Cs2IrCl6 [Fm-3m]
functional: r²SCAN+rVV10
iridium site moment: 0.56 μ_B
chlorine site moment: 0.04 μ_B

tetragonal Na<sub>2</sub>EuSiO<sub>4</sub> [I-42m]
functional: DFT-r2SCAN
europium site moment: 6.84 μ_B

K2U2HfSe6 [C2/m]
functional: r²SCAN+rVV10
uranium site moment: 2.57 μ_B
hafnium site moment: 0.13 μ_B

B2 GdZn
functional: DFT-r2SCAN
gadolinium site moment: 7.30 μ_B
zinc site moment: 0.04 μ_B

hexagonal Gd<sub>2</sub>Co<sub>2</sub>Br [P-6m2]
functional: DFT-r2SCAN
gadolinium site moment: 7.30 μ_B

orthorhombic V<sub>2</sub>Ni<sub>3</sub>Rh<sub>3</sub> [Pmmm]
functional: DFT-r2SCAN
vanadium site moment: -0.60 μ_B

trigonal RbLiUCl<sub>6</sub> [P-31c]
functional: r²SCAN+U
uranium site moment: 1.89 μ_B

K3La3PaS8 [R-3m]
functional: r²SCAN+rVV10
protactinium site moment: 0.90 μ_B

Tl6PuO12 [R-3]
functional: DFT-r2SCAN
plutonium site moment: 1.30 μ_B

cubic Mn<sub>4</sub>GaSe<sub>8</sub> [F-43m]
functional: DFT-r2SCAN
manganese site moment: 3.78 μ_B
gallium site moment: 0.05 μ_B

cubic CrMnFeSi [F-43m]
functional: DFT-r2SCAN
chromium site moment: 1.49 μ_B
manganese site moment: -0.96 μ_B
iron site moment: 0.45 μ_B

cubic V<sub>2</sub>CrMn [F-43m]
functional: DFT-r2SCAN
chromium site moment: -2.16 μ_B
manganese site moment: 2.61 μ_B

monoclinic Rb<sub>5</sub>Pu<sub>2</sub>F<sub>12</sub> [C2/m]
functional: r²SCAN+U
plutonium site moment: 3.99 μ_B

rhombohedral K<sub>6</sub>CdF<sub>12</sub> [R-3]
functional: DFT-r2SCAN
cadmium site moment: 0.19 μ_B

HgCr2Se3S [Imm2]
functional: DFT-r2SCAN
sulfur site moment: -0.08 μ_B

hexagonal GdZrAu<sub>2</sub>Ga<sub>2</sub> [P-6m2]
functional: DFT-r2SCAN
gadolinium site moment: 7.20 μ_B
zirconium site moment: 0.19 μ_B

orthorhombic MnGaSe<sub>3</sub> [Pnma]
functional: DFT-r2SCAN
manganese site moment: 3.97 μ_B

tetragonal Hf<sub>3</sub>CrPt<sub>12</sub> [P4/mmm]
functional: DFT-r2SCAN
chromium site moment: 3.39 μ_B

triclinic CsMn(HSO<sub>4</sub>)(SO<sub>4</sub>)·2H<sub>2</sub>O [P1]
functional: r²SCAN+U
manganese site moment: 4.25 μ_B

Cs3PuO4(OH)2·H2O [P21/c]
functional: DFT-r2SCAN
plutonium site moment: 0.96 μ_B

monoclinic Sc<sub>3</sub>ZrIn [C2/m]
functional: DFT-r2SCAN
zirconium site moment: -0.05 μ_B

Fr2NaYbF6 [Fm-3m]
functional: DFT-r2SCAN
ytterbium site moment: 0.96 μ_B

orthorhombic Cu<sub>2</sub>Cr<sub>2</sub>O<sub>7</sub> [Fdd2]
functional: r²SCAN+U
copper site moment: 0.56 μ_B
chromium site moment: -0.69 μ_B

cubic TaNi<sub>4</sub>Rh [F-43m]
functional: DFT-r2SCAN
tantalum site moment: -0.10 μ_B
nickel site moment: 0.39 μ_B
rhodium site moment: 0.40 μ_B